DFT results

## 4H-silicon carbide, C–P defect pair (C<sub>Si</sub>–P<sub>Si</sub>), in its lowest form at each charge
DD-r2SCAN results
remark: not checked against measurements
relaxation volume (charge +1, Fermi level at the valence band top): -12.3 Å³
relaxation volume (charge +1, Fermi level at the conduction band bottom): -11.8 Å³
slope of the formation energy with tensile biaxial strain in the (001) plane (charge +1, Fermi level at the valence band top): 298 meV/%
slope of the formation energy with tensile strain under uniaxial stress along [100] (charge +1, Fermi level at the valence band top, minimum over orientations): 113 meV/%
slope of the formation energy with tensile strain under uniaxial stress along [100] (charge +1, Fermi level at the valence band top, maximum over orientations): 128 meV/%